When tetragonal (P42/nmc) ZrO2 with Cd on 3.12% of the cation sites and compensating vacancies on 1.56% of the O sites (stress-free, one quasi-random Zr31CdO63 cell) is calculated with r2SCAN (remark: the same calculation in r2SCAN+rVV10 missed its lab check), the E − E_Pca2_1 is 21.5 meV per formula unit.